When ordered GaAs0.75Sb0.25 [P-4m2] is calculated with DFT (r2SCAN), the single-crystal elastic constant C33 is 107.0 GPa, the single-crystal elastic constant C44 is 53.55 GPa, the polycrystalline Poisson's ratio ν (Hill average) is 0.235, the HV (empirical estimate) is 6.466 GPa, the polycrystalline longitudinal elastic wave velocity vl is 4.800 km/s and the aggregate shear-wave velocity VS is 2.826 km/s.